Formula & Space group & Functional & Energy above hull [meV/atom] & Density [g/cm³] & Formation energy with spin-orbit coupling [eV/atom] \\
\hline
Y2MnHfO6 & P21/c & r2SCAN+U & 42 & 6.68 & -3.524 \\